Computed values

- bare m-HfO2(-111) surface, surface Hf atom (bonded to 6 O, and to N of the adsorbate; 1.3 Å below the adsorbate-free surface's top heavy atom; one of 2 alike) beside reacted benzotriazole (split into C6H4N3 (on Hf) and H (on O)), areal coverage of 0.76 per square nanometer: HSE06 ΔSCF on r2SCAN+rVV10 geometries (remark: its lab check passed, but had no case like this; other products may be lower; less sure for a transition metal in a compound) Hf 4f7/2 binding energy shift relative to the substrate peak -0.05 eV